DFT results

PBEsol gives LaAlOSe2 in C2/m an average distance between La and its 3 nearest neighbours of 2.444 Å.

HSE06 gives La2Sc2N2O3 in Cm an average distance between La and its 3 nearest neighbours of 2.346 Å and an average distance between Sc and its 3 nearest neighbours of 2.126 Å.